Calculated properties

Sn₄S₃Se₃Te₂ in Pm, monoclinic, P_S center (site 3 of 3), substitution level 1/6 by HSE06+D3(BJ) -> substitutional energy 1.45 eV
Cu2ZnSnS4 in I-42m, Pd substituting for Sn, 1 in 4 by DFT-PBEsol -> substitutional energy 1.41 eV
Sr2La2O5 in Cmce, Hf substituting for La, 1 in 8 by optB88-vdW (remark: doubtful: it includes the strain energy of another functional's geometry) -> substitutional energy 1.75 eV
WAlO₄ (tungsten aluminum oxide) in C2/m, monoclinic, Au_W center, substitution level 1/6 by DFT-r2SCAN (remark: doubtful: it includes the strain energy of another functional's geometry) -> substitutional energy 7.59 eV
CrB-type ScSi in Cmcm, orthorhombic, Ru_Si center, substitution level 1/14 by PET-OMat-S (machine-learned potential) -> substitutional energy 1.13 eV
Nb₃Si₂ (niobium silicide) in P4/mbm, tetragonal, Ir_Nb center (6-fold site), substitution level 1/18 by PET-OMat-S (machine-learned potential) -> substitutional energy 1.13 eV
AgSn₂As₃ (silver tin arsenide) in Cc, monoclinic, Al_Sn center (site 2 of 2), substitution level 1/12 by DFT-PBEsol -> substitutional energy -0.50 eV
InAl₂As₃ (indium aluminum arsenide) in P1, triclinic, P_As center (site 6 of 6), substitution level 1/12 by PET-OMAD-S+D3(BJ) (machine-learned potential) -> substitutional energy -0.20 eV
La₂SiO₅ in P2₁/c, monoclinic, Nb_Si center, substitution level 1/4 by DFT-HSE06 -> substitutional energy 2.67 eV
Ba₂NiSbO₆ in Fm3̄m, cubic, Sn_Sb center, substitution level 1/4 by DFT-r2SCAN (remark: doubtful) -> substitutional energy 0.31 eV
intermetallic Ti₂CoCu₃Al₂ in Pm, monoclinic, Hg_Al center (5-fold site), substitution level 1/8 by PET-MAD-S 1.6 (machine-learned potential) -> substitutional energy 1.30 eV
Mg3Pt12Ge in P4/mmm, Mn substituting for Mg (site 1 of 2), 1 in 6 by DFT-r2SCAN -> substitutional energy 0.42 eV
C38-type MnAlGe, In_Al center, substitution level 1/8 by MACE-MPA-0 (machine-learned potential) -> substitutional energy 1.08 eV
Bi₃SbTe₆ in P2₁/m, monoclinic, Zr_Bi center (site 2 of 3), substitution level 1/12 by SevenNet-l3i5 (machine-learned potential) -> substitutional energy -1.47 eV
In2Ga2S3Te in Pm, Pb substituting for In (6-fold site), 1 in 8 by DFT-PBEsol (remark: doubtful: it relaxed to a cell whose proportions differ from the given one's by over 8%) -> substitutional energy 0.84 eV
Al₄Hf₂ZrC₆ (aluminum hafnium zirconium carbide) in R3m, rhombohedral, Pb_Al center (site 3 of 4), substitution level 1/16 by DFT-PBEsol -> substitutional energy 3.66 eV